Computed values

## YNbO4 [P2/c], +2.4% uniaxial strain along [100], other dimensions held
r2SCAN results
lowest optical phonon frequency at Γ (imaginary shown as negative): 134.3 1/cm

## NaCaLaBr6 [P3]
PBEsol results
K0: 35 GPa

## CsInS2 [C2/c]
PET-MAD-S 1.6 (machine-learned potential) results
cell volume per atom: 34.8 Å³ per atom

## In4GaAlNP5 [Cm]
HSE06 results
remark: doubtful: it includes the strain energy of another functional's geometry
enthalpy of mixing ΔH_mix from the Cm end members In5AlNP5 and Ga5AlNP5: 55.74 meV per atom